crystal & symmetry & case & theory & ionization energy [eV] \\
\hline
(11$\bar{2}$0) AlGaN$_{2}$ surface & P3m1 & d$_{slab}$ = 7.9 Å & WC & 5.64 \\